Calculated properties

According to rev-vdW-DF2, C2H2* on γ-TiAl(110) with Al termination (remark: this method missed its lab check) has an adsorption energy E_ads (negative = bound) of -2.66 eV and an energy of formation from CH4(g) and H2(g) of 1.84 eV.